Simulation summary

Ta2AsP(010) surface (Imm2, #44) (3.4 Å film) was studied in DFT-PBE, where its ionization potential equals 4.81 eV.